Simulation summary

Compound	Space group	Case	Method	Remark	Result
clean h-La2O3(0001) surface	-	C atom (in C2H3O2; bonded to 2 O and C, and to La of the surface) of reacted acetic acid (split into C2H3O2 (on La) and H (on O)), surface concentration Γ = 0.83 nm⁻²	HSE06 ΔSCF on r2SCAN+rVV10 geometries	not checked against measurements; other products may be lower; a little less sure, as it converged slowly	core-level C 1s binding-energy shift (relative to C bonded to 2 O and C in gaseous AcOH) -2.00 eV
the reaction CH2CHCHCH2* + O* → CH2CHCHCH* + OH* on Ru(10-15)	-	-	harmonic transition-state theory on RPBE//rev-vdW-DF2	-	log10 of the forward rate constant in s⁻¹ (200 °C, per site at unit coverages) -9.2; log10 of the forward rate constant in s⁻¹ (300 °C, per site at unit coverages) -5.4; log10 of the forward rate constant in s⁻¹ (400 °C, per site at unit coverages) -2.7; log10 of the backward rate constant in s⁻¹ (300 °C, per site at unit coverages) 2.4
low-density amorphous structure of InGaZnO4 at 5.53 grams per cubic centimetre	-	O atom (bonded to 1 In, 1 Ga and 2 Zn; to 1 Ga and 2 Zn without the defect; 3.66 Å from the defect) at an O vacancy holding one H (charge +1; as H on metal; the missing O was bonded to 1 In, 2 Ga and 1 Zn; nearest metals Ga at 1.7 Å, In at 2.5 Å, Ga at 2.6 Å, Zn at 2.7 Å and Ga at 3.4 Å)	LAK on r2SCAN geometries	such values missed their lab check; a learned potential made the glass	quadrupole coupling C_Q of ¹⁷O 4.73 MHz
alpha-quartz SiO2	-	defect pair of a H interstitial defect and an O interstitial, charge 0, spin 1/2, about C1 symmetry, nucleus: O with 1 H at 0.98 Å and 1 Si at 1.95 Å, part of the defect and with the most spin	r2SCAN on HSE06 geometries	in a test radical the isotropic part was over 25% off the all-electron value	isotropic ¹⁷O hyperfine coupling a -88.8 MHz; axial ¹⁷O hyperfine coupling b (A∥ = a + 2b) -117 MHz
C	Fd-3m	in shear on (111) along [1-10], other stresses relaxed	RPBE	not checked against measurements	engineering shear strain at the peak stress 28.9 %
H-terminated Si(111) (one H per surface Si atom)	-	etch step (*Si)SiBr3 + H2O(g) → *SiH + SiBr3(OH)(g) (H2O breaking the last Si-Si back bond), 1.15 nm² supercell	r2SCAN+rVV10	its k-points omit Γ, so the gap may be too wide	computed gap of the thin slab with its surface states (before the step) 1.43 eV; computed gap of the thin slab with its surface states (at the transition state) 1.42 eV; computed gap of the thin slab with its surface states (after the step, with any gaseous product gone) 1.43 eV
Ni(Me-amd)2 adsorbed on Al/Ni-terminated NiAl(110) precovered with 21.9 Ni per nm²	-	1.64 nm² cell, Me-amd: N,N'-dimethylacetamidinate	rev-vdW-DF2	the surface itself rearranges; the program warned about an electronic state	shortest bond from adsorbate N to surface Ni 1.89 Å; shortest bond from adsorbate C to surface Ni 2.02 Å; longest Ni-N bond length within the adsorbate 1.95 Å; longest C-N bond length within the adsorbate 1.47 Å; C-C bond length within the adsorbate 1.49 Å
bare, unpassivated NiSi(010) (space group No. 62, Pnma setting, b shortest)	-	O atom (bonded to C, and to Si of the surface; accepting an H bond from O) of intact adsorbed hexafluoroacetylacetone (enol), surface concentration Γ = 0.89 nm⁻²	r2SCAN ΔSCF on r2SCAN+rVV10 geometries	its lab check passed, but had no case like this; the thin slab distorts; the surface is metastable, as it has a lower form	core-level O 1s binding energy (from the Fermi level, calibrated to one measured line) 532.34 eV